Relaxed structures from a DFT study of Ti on Ge's site at the perfect screw dislocation in Ge (Fd-3m)

They can include metastable forms and reference structures, such as a clean host or a free molecule. Learned potentials proposed many of the starting structures, and made any amorphous part.

The defect in the dipole's cell (Ge575Ti, charge -2), relaxed in r2SCAN:
576
Lattice="21.2816 -19.7002 2.0054 20.7081 19.7002 -2.014 0 0 16.0607" pbc="T T T"
Ge 30.178 10.244 -1.016
Ge 27.851 9.451 -0.782
Ge 13.867 6.912 -0.663
Ge 13.867 9.372 -0.729
Ge 25.543 6.177 -0.576
Ge 16.185 10.214 -0.585
Ge 23.179 10.281 -0.575
Ge 25.487 13.585 -0.615
Ge 18.559 6.139 -0.493
Ge 20.876 6.981 -0.486
Ge 20.859 9.442 -0.528
Ge 16.175 12.676 -0.549
Ge 23.165 12.744 -0.518
Ge 18.492 13.513 -0.471
Ge 18.596 3.681 -0.348
Ge 18.458 15.973 -0.332
Ge 20.767 16.823 -0.31
Ge 20.692 19.279 -0.053
Ge 14.195 -0.474 0.047
Ge 33.475 0.312 -0.036
Ge 16.455 0.38 -0.035
Ge 40.77 0.4 0.01
Ge 5.829 0.47 0.085
Ge 25.777 -3.674 0.407
Ge 14.117 -2.938 0.37
Ge 5.711 2.92 0.371
Ge 36.03 3.628 0.404
Ge 33.712 2.767 0.522
Ge 28.096 -2.839 0.551
Ge 8.045 3.672 0.626
Ge 11.827 -6.298 0.741
Ge 11.837 -3.878 0.664
Ge 8.047 6.152 0.728
Ge 31.353 6.934 0.845
Ge 30.472 -6.941 0.864
Ge 31.354 9.401 0.936
Ge 10.36 9.43 1.003
Ge 9.473 -6.994 1.077
Ge 29.105 3.6 1.058
Ge 29.043 6.085 1.132
Ge 10.361 6.961 1.086
Ge 32.776 -6.098 1.213
Ge 32.722 -3.602 1.24
Ge 12.694 10.215 1.228
Ge 30.553 -0.068 1.315
Ge 26.682 10.281 1.265
Ge 26.675 12.751 1.338
Ge 7.06 -2.778 1.435
Ge 12.756 2.799 1.401
Ge 15.053 6.109 1.392
Ge 24.371 6.999 1.439
Ge 17.36 9.406 1.438
Ge 24.355 9.462 1.412
Ge 14.999 13.506 1.443
Ge 15.076 3.647 1.545
Ge 22.051 6.164 1.527
Ge 17.374 6.945 1.487
Ge 19.679 10.245 1.479
Ge 19.662 12.705 1.528
Ge 21.977 13.546 1.514
Ge 4.745 -3.645 1.56
Ge 35.06 -2.898 1.59
Ge 26.777 2.877 1.552
Ge 10.755 -0.568 1.673
Ge 19.774 2.856 1.694
Ge 22.083 3.703 1.662
Ge 21.939 16.004 1.663
Ge 34.883 -0.434 1.875
Ge 26.804 0.412 1.871
Ge 17.553 -0.454 2.031
Ge 24.497 -0.413 1.97
Ge 2.272 0.436 1.989
Ge 12.973 0.371 1.961
Ge 19.858 0.401 1.974
Ge 37.233 0.379 1.998
Ge 6.968 -0.343 2.114
Ge 20.022 -16.843 2.274
Ge 22.331 -15.989 2.295
Ge 22.251 -3.7 2.301
Ge 17.599 -2.912 2.274
Ge 24.562 -2.86 2.342
Ge 37.236 2.83 2.349
Ge 22.315 -13.53 2.43
Ge 19.961 -7.001 2.435
Ge 22.277 -6.158 2.445
Ge 15.29 -3.759 2.379
Ge 4.537 3.738 2.385
Ge 17.646 -12.767 2.473
Ge 24.632 -12.687 2.507
Ge 17.648 -10.305 2.523
Ge 24.636 -10.225 2.541
Ge 19.965 -9.462 2.48
Ge 15.299 -6.217 2.518
Ge 15.325 -13.607 2.562
Ge 26.965 -6.918 2.621
Ge 10.624 -2.894 2.61
Ge 12.98 -9.512 2.726
Ge 26.954 -9.377 2.683
Ge 12.986 -7.058 2.734
Ge 29.325 -3.631 2.694
Ge 32.543 3.637 2.655
Ge 29.303 -6.11 2.818
Ge 9.201 3.006 2.761
Ge 32.533 6.104 2.795
Ge 9.099 0.595 3.045
Ge 30.178 10.248 2.998
Ge 33.967 -7.026 3.216
Ge 8.299 -6.134 3.155
Ge 30.18 3.013 3.179
Ge 11.55 6.117 3.165
Ge 27.878 6.944 3.197
Ge 27.858 9.423 3.223
Ge 8.313 -3.659 3.279
Ge 31.627 -2.819 3.341
Ge 11.554 3.645 3.31
Ge 13.861 9.405 3.288
Ge 25.544 6.169 3.432
Ge 13.874 6.938 3.356
Ge 16.187 10.224 3.427
Ge 23.175 10.274 3.434
Ge 25.481 13.574 3.385
Ge 30.008 0.618 3.546
Ge 25.571 3.706 3.549
Ge 18.551 6.131 3.518
Ge 20.869 6.974 3.522
Ge 20.855 9.435 3.483
Ge 16.169 12.686 3.462
Ge 23.161 12.736 3.491
Ge 18.487 13.522 3.544
Ge 36.255 -3.73 3.584
Ge 3.537 -2.84 3.629
Ge 16.269 2.819 3.613
Ge 38.568 -2.904 3.699
Ge 23.257 2.881 3.685
Ge 18.584 3.67 3.66
Ge 18.454 15.983 3.687
Ge 20.763 16.827 3.709
Ge 38.496 -0.445 3.941
Ge 3.367 -0.395 3.985
Ge 21.039 -0.425 3.999
Ge 27.848 -0.39 4.011
Ge 16.317 0.372 3.983
Ge 23.336 0.425 3.953
Ge 40.806 0.401 3.993
Ge 20.672 19.281 3.992
Ge 13.996 -0.491 4.095
Ge 33.947 0.384 4.07
Ge 5.629 0.456 4.065
Ge 23.512 -16.81 4.274
Ge 18.845 -16.031 4.318
Ge 18.769 -3.733 4.298
Ge 21.076 -2.881 4.273
Ge 21.143 -12.725 4.448
Ge 18.791 -6.192 4.435
Ge 25.742 -3.659 4.428
Ge 14.114 -2.941 4.383
Ge 5.708 2.92 4.388
Ge 36.06 3.645 4.427
Ge 18.826 -13.57 4.457
Ge 25.805 -13.505 4.517
Ge 21.139 -10.264 4.49
Ge 16.476 -9.492 4.547
Ge 23.457 -9.423 4.533
Ge 16.476 -7.032 4.513
Ge 23.452 -6.963 4.482
Ge 14.156 -12.793 4.621
Ge 25.771 -6.122 4.583
Ge 11.78 -3.693 4.639
Ge 28.062 -2.823 4.568
Ge 31.787 -0.598 4.577
Ge 33.738 2.812 4.577
Ge 28.127 -12.688 4.692
Ge 14.161 -10.337 4.687
Ge 28.131 -10.23 4.707
Ge 11.78 -6.174 4.741
Ge 7.989 3.857 4.682
Ge 8.001 6.277 4.76
Ge 30.471 -6.982 4.891
Ge 31.353 6.95 4.873
Ge 30.46 -9.443 4.963
Ge 10.364 9.429 5.025
Ge 31.355 9.415 4.951
Ge 9.465 -6.982 5.099
Ge 10.357 6.968 5.096
Ge 32.824 -6.285 5.225
Ge 29.023 6.18 5.22
Ge 32.821 -3.861 5.289
Ge 29.021 3.721 5.293
Ge 12.695 10.212 5.277
Ge 26.672 10.287 5.259
Ge 26.661 12.75 5.344
Ge 7.068 -2.818 5.417
Ge 12.768 2.761 5.449
Ge 15.052 6.095 5.406
Ge 24.364 6.998 5.445
Ge 24.351 9.459 5.421
Ge 22.045 6.164 5.536
Ge 17.374 6.939 5.502
Ge 17.36 9.404 5.451
Ge 19.681 10.244 5.492
Ge 19.664 12.707 5.54
Ge 15.009 13.49 5.474
Ge 21.984 13.549 5.526
Ge 4.749 -3.664 5.561
Ge 35.101 -2.931 5.615
Ge 26.705 2.915 5.595
Ge 15.087 3.626 5.566
Ge 9.068 0.548 5.689
Ge 19.764 2.856 5.703
Ge 22.074 3.704 5.67
Ge 21.947 16.011 5.677
Ge 17.552 -0.456 5.991
Ge 35.177 -0.468 5.972
Ge 6.849 -0.39 5.981
Ge 24.444 -0.395 6.03
Ge 19.841 0.4 5.954
Ge 37.435 0.376 6.033
Ge 26.726 0.466 5.973
Ge 12.861 0.325 6.125
Ge 2.269 0.434 6.056
Ge 20.034 -16.844 6.284
Ge 22.342 -15.998 6.306
Ge 22.244 -3.695 6.322
Ge 17.591 -2.912 6.279
Ge 22.322 -13.537 6.443
Ge 15.286 -3.761 6.397
Ge 24.552 -2.844 6.375
Ge 37.268 2.822 6.364
Ge 4.535 3.736 6.397
Ge 17.653 -12.758 6.491
Ge 24.638 -12.696 6.522
Ge 17.648 -10.298 6.541
Ge 19.966 -9.457 6.498
Ge 19.958 -6.998 6.455
Ge 15.301 -6.219 6.525
Ge 22.273 -6.154 6.465
Ge 15.335 -13.596 6.592
Ge 24.632 -10.237 6.556
Ge 26.951 -6.958 6.63
Ge 9.2 2.872 6.628
Ge 12.977 -9.498 6.713
Ge 26.958 -9.423 6.692
Ge 12.979 -7.038 6.699
Ge 29.274 -3.679 6.702
Ge 32.509 3.629 6.699
Ge 29.277 -6.147 6.829
Ge 10.627 -3.023 6.773
Ge 32.521 6.105 6.819
Ge 30.174 10.254 7.016
Ge 31.774 -0.669 7.098
Ge 10.729 -0.613 7.058
Ge 8.279 -6.133 7.176
Ge 11.53 6.108 7.175
Ge 27.828 7.051 7.228
Ge 27.834 9.494 7.242
Ge 33.972 -7.033 7.3
Ge 8.274 -3.662 7.324
Ge 31.634 -3.08 7.265
Ge 30.184 2.87 7.286
Ge 11.514 3.634 7.295
Ge 13.869 9.367 7.307
Ge 13.869 6.907 7.369
Ge 16.188 10.21 7.446
Ge 23.181 10.279 7.449
Ge 25.488 13.583 7.405
Ge 18.562 6.138 7.535
Ge 25.522 6.2 7.455
Ge 20.879 6.978 7.541
Ge 20.86 9.44 7.499
Ge 16.177 12.671 7.487
Ge 23.165 12.743 7.508
Ge 36.265 -3.752 7.619
Ge 3.554 -2.841 7.635
Ge 16.292 2.827 7.641
Ge 25.536 3.744 7.595
Ge 18.493 13.511 7.562
Ge 38.57 -2.909 7.731
Ge 23.229 2.895 7.707
Ge 18.601 3.679 7.684
Ge 18.458 15.971 7.71
Ge 20.766 16.822 7.725
Ge 38.514 -0.457 8.033
Ge 3.498 -0.393 8.012
Ge 20.961 -0.423 8.02
Ge 27.835 -0.399 8.035
Ge 33.881 0.305 7.966
Ge 16.467 0.38 7.995
Ge 23.245 0.439 7.978
Ge 40.797 0.4 8.046
Ge 20.685 19.276 8
Ge 14.203 -0.472 8.078
Ge 5.822 0.469 8.116
Ge 23.508 -16.808 8.3
Ge 18.864 -16.023 8.33
Ge 18.756 -3.728 8.312
Ge 21.06 -2.878 8.289
Ge 30.045 0.565 8.264
Ge 25.745 -3.668 8.44
Ge 14.12 -2.937 8.4
Ge 5.708 2.918 8.403
Ge 36.063 3.62 8.43
Ge 18.836 -13.566 8.47
Ge 25.807 -13.506 8.542
Ge 21.15 -12.724 8.459
Ge 21.142 -10.265 8.504
Ge 23.458 -9.424 8.547
Ge 16.466 -7.032 8.531
Ge 23.451 -6.965 8.496
Ge 18.78 -6.188 8.452
Ge 14.145 -12.778 8.639
Ge 16.471 -9.492 8.565
Ge 25.769 -6.13 8.592
Ge 28.061 -2.827 8.599
Ge 33.747 2.754 8.559
Ge 14.144 -10.309 8.7
Ge 11.839 -3.874 8.694
Ge 8.043 3.667 8.658
Ge 28.121 -12.67 8.76
Ge 28.125 -10.217 8.755
Ge 11.828 -6.294 8.772
Ge 8.045 6.146 8.761
Ge 30.462 -6.979 8.91
Ge 31.355 6.968 8.895
Ge 30.462 -9.444 8.982
Ge 10.36 9.416 9.041
Ge 31.36 9.43 8.97
Ge 9.473 -6.986 9.107
Ge 10.361 6.95 9.119
Ge 29 3.857 9.248
Ge 28.999 6.277 9.204
Ge 32.784 -6.194 9.271
Ge 12.696 10.195 9.274
Ge 26.673 10.306 9.299
Ge 32.766 -3.732 9.391
Ge 12.758 2.8 9.433
Ge 15.055 6.108 9.425
Ge 24.351 9.473 9.445
Ge 26.67 12.769 9.368
Ge 7.06 -2.777 9.463
Ge 17.377 6.943 9.518
Ge 24.363 7.013 9.479
Ge 17.363 9.403 9.47
Ge 19.682 10.243 9.51
Ge 15.004 13.488 9.486
Ge 21.98 13.543 9.545
Ge 4.744 -3.647 9.584
Ge 35.09 -2.943 9.636
Ge 26.721 2.926 9.594
Ge 15.079 3.646 9.578
Ge 22.048 6.169 9.563
Ge 19.664 12.702 9.56
Ge 10.758 -0.565 9.701
Ge 19.775 2.859 9.734
Ge 22.084 3.709 9.71
Ge 21.94 16.002 9.697
Ge 34.969 -0.5 10.005
Ge 24.383 -0.394 10.023
Ge 2.266 0.433 10.03
Ge 12.979 0.372 9.992
Ge 19.854 0.406 10.032
Ge 26.637 0.466 9.952
Ge 17.551 -0.451 10.077
Ge 6.966 -0.343 10.143
Ge 37.283 0.361 10.053
Ge 20.033 -16.843 10.306
Ge 22.339 -15.989 10.327
Ge 22.238 -3.698 10.331
Ge 17.601 -2.909 10.309
Ge 15.292 -3.753 10.411
Ge 24.541 -2.842 10.377
Ge 37.25 2.816 10.386
Ge 4.535 3.737 10.417
Ge 22.317 -13.53 10.461
Ge 17.653 -12.768 10.503
Ge 24.631 -12.689 10.538
Ge 19.965 -9.462 10.511
Ge 19.957 -7.002 10.467
Ge 22.271 -6.157 10.478
Ge 15.332 -13.611 10.594
Ge 17.647 -10.306 10.555
Ge 24.633 -10.228 10.572
Ge 26.955 -6.926 10.648
Ge 15.303 -6.211 10.55
Ge 10.626 -2.89 10.64
Ge 26.948 -9.383 10.714
Ge 29.313 -3.65 10.725
Ge 32.548 3.633 10.684
Ge 12.986 -9.497 10.759
Ge 12.99 -7.046 10.766
Ge 29.287 -6.122 10.845
Ge 30.127 0.597 10.837
Ge 9.2 3.005 10.792
Ge 32.547 6.105 10.824
Ge 30.179 10.269 11.034
Ge 9.1 0.595 11.074
Ge 8.299 -6.126 11.186
Ge 30.189 3.004 11.169
Ge 11.55 6.115 11.2
Ge 33.973 -7.052 11.287
Ge 8.314 -3.653 11.309
Ge 11.553 3.643 11.342
Ge 27.854 7.034 11.276
Ge 13.864 9.398 11.332
Ge 27.845 9.488 11.275
Ge 31.61 -2.846 11.365
Ge 13.876 6.933 11.393
Ge 25.483 13.574 11.424
Ge 25.54 6.199 11.478
Ge 20.855 9.436 11.517
Ge 16.189 10.218 11.463
Ge 23.175 10.276 11.471
Ge 16.173 12.678 11.504
Ge 23.162 12.737 11.525
Ge 36.251 -3.754 11.646
Ge 16.271 2.82 11.648
Ge 25.582 3.74 11.618
Ge 18.551 6.132 11.553
Ge 20.869 6.976 11.56
Ge 18.489 13.518 11.578
Ge 38.56 -2.91 11.743
Ge 3.539 -2.845 11.661
Ge 23.272 2.894 11.737
Ge 18.585 3.672 11.699
Ge 18.452 15.979 11.725
Ge 20.761 16.824 11.743
Ge 28.012 -0.311 11.875
Ge 38.468 -0.455 12.03
Ge 3.369 -0.398 12.02
Ge 16.317 0.374 12.025
Ge 23.351 0.441 12.048
Ge 20.673 19.279 12.033
Ge 13.996 -0.487 12.131
Ge 21.05 -0.415 12.068
Ge 33.835 0.318 12.105
Ge 40.785 0.394 12.052
Ge 5.629 0.456 12.098
Ge 23.51 -16.812 12.31
Ge 18.853 -16.034 12.348
Ge 18.776 -3.727 12.333
Ge 21.084 -2.873 12.312
Ge 25.756 -3.633 12.442
Ge 14.116 -2.936 12.416
Ge 31.571 -0.555 12.396
Ge 5.708 2.92 12.419
Ge 36.055 3.63 12.448
Ge 18.829 -13.572 12.489
Ge 25.804 -13.506 12.549
Ge 21.145 -12.723 12.48
Ge 21.142 -10.261 12.521
Ge 16.481 -7.027 12.545
Ge 23.46 -6.953 12.511
Ge 18.796 -6.186 12.468
Ge 14.164 -12.788 12.649
Ge 16.481 -9.488 12.578
Ge 23.461 -9.416 12.564
Ge 25.779 -6.102 12.608
Ge 28.064 -2.757 12.567
Ge 33.747 2.772 12.593
Ge 28.125 -12.689 12.723
Ge 14.167 -10.332 12.716
Ge 28.129 -10.231 12.737
Ge 11.782 -3.685 12.67
Ge 7.989 3.859 12.713
Ge 11.783 -6.164 12.773
Ge 8.001 6.28 12.791
Ge 30.464 -6.986 12.918
Ge 31.372 6.966 12.899
Ge 30.457 -9.444 12.992
Ge 31.365 9.424 12.975
Ge 9.468 -6.966 13.131
Ge 10.356 6.974 13.127
Ge 10.363 9.437 13.056
Ge 29.052 6.179 13.221
Ge 32.801 -6.253 13.262
Ge 29.137 3.726 13.319
Ge 12.69 10.229 13.308
Ge 26.67 10.297 13.321
Ge 32.757 -3.83 13.36
Ge 7.07 -2.818 13.449
Ge 15.052 6.092 13.441
Ge 26.661 12.757 13.392
Ge 12.766 2.761 13.481
Ge 17.372 6.939 13.536
Ge 24.363 7.004 13.494
Ge 17.361 9.402 13.486
Ge 24.35 9.464 13.462
Ge 19.681 10.244 13.525
Ge 15.001 13.499 13.505
Ge 4.751 -3.665 13.595
Ge 35.053 -2.937 13.647
Ge 26.803 2.947 13.62
Ge 15.084 3.625 13.599
Ge 22.046 6.168 13.575
Ge 19.667 12.705 13.572
Ge 21.986 13.549 13.56
Ge 9.069 0.549 13.718
Ge 19.771 2.86 13.741
Ge 22.081 3.709 13.714
Ge 21.95 16.01 13.707
Ge 17.556 -0.453 14.034
Ge 6.851 -0.39 14.01
Ge 19.846 0.405 14.007
Ge 26.994 0.5 13.973
Ge 34.981 -0.489 14.084
Ge 24.628 -0.371 14.069
Ge 37.289 0.348 14.093
Ge 2.271 0.433 14.091
Ge 12.855 0.326 14.158
Ge 20.026 -16.849 14.323
Ge 22.336 -16 14.34
Ge 17.596 -2.908 14.313
Ge 15.29 -3.757 14.429
Ge 22.273 -3.677 14.352
Ge 24.593 -2.828 14.407
Ge 37.234 2.807 14.403
Ge 4.534 3.739 14.429
Ge 22.322 -13.538 14.476
Ge 17.652 -12.76 14.521
Ge 19.97 -9.452 14.529
Ge 19.97 -6.99 14.486
Ge 22.289 -6.142 14.495
Ge 15.335 -13.606 14.618
Ge 24.638 -12.691 14.553
Ge 17.652 -10.297 14.571
Ge 24.638 -10.23 14.586
Ge 15.306 -6.214 14.556
Ge 12.984 -9.488 14.741
Ge 26.964 -9.406 14.719
Ge 12.984 -7.031 14.728
Ge 26.971 -6.935 14.652
Ge 29.317 -3.611 14.679
Ge 9.201 2.873 14.658
Ge 32.515 3.627 14.674
Ge 29.293 -6.092 14.84
Ge 10.627 -3.022 14.805
Ge 32.538 6.096 14.835
Ge 10.725 -0.612 15.091
Ti 30.972 -0.151 15.077
Ge 30.325 2.479 15.075
Ge 8.279 -6.131 15.212
Ge 31.62 -2.67 15.19
Ge 11.529 6.112 15.204
Ge 33.959 -7.011 15.327
Ge 11.512 3.638 15.325
Ge 27.864 6.994 15.262
Ge 8.275 -3.66 15.358
Ge 36.243 -3.742 15.645
Ge 25.577 3.716 15.619
Ge 3.558 -2.842 15.667
Ge 16.289 2.826 15.671
Ge 23.262 2.889 15.735
Ge 38.553 -2.907 15.759
Ge 3.508 -0.393 16.04
Ge 21.023 -0.42 16.043
Ge 23.339 0.432 15.994
Ge 38.475 -0.452 16.05
Ge 28.241 -0.404 16.087
Ge 23.507 -16.808 16.333
Ge 18.769 -3.722 16.342
Ge 21.078 -2.875 16.319
Ge 18.838 -16.038 16.363
Ge 18.826 -13.576 16.502
Ge 21.142 -12.729 16.49
Ge 21.142 -10.268 16.534
Ge 23.461 -6.965 16.526
Ge 18.788 -6.183 16.481
Ge 25.81 -13.501 16.572
Ge 16.475 -9.487 16.594
Ge 23.459 -9.424 16.577
Ge 16.472 -7.028 16.56
Ge 25.782 -6.132 16.62
Ge 14.149 -12.773 16.661
Ge 14.151 -10.307 16.725
Ge 28.123 -12.659 16.789
Ge 28.131 -10.203 16.781
Ge 30.464 -9.413 17.007
